## CsFeP₄O₁₂ (P2₁, no. 4)
r2SCAN+U results
maximum sphere-projected spin moment: 4.08 μ_B
energy change from the most favourable altermagnetic order to the most favourable competing order: -2.7 meV per magnetic atom